{"formula": "MnLi4Au", "sg": "Cmmm", "xc": "HSE06", "remark": "not the ground state", "magnetic moment per atom [μB per atom]": 0.00}
{"formula": "Ca2MgRhO6", "sg": "R-3, no. 148", "case": "-3.6% biaxial strain in the (0001) plane", "xc": "r2SCAN", "remark": "not the ground state", "magnetic moment per atom [μB per atom]": 0.30}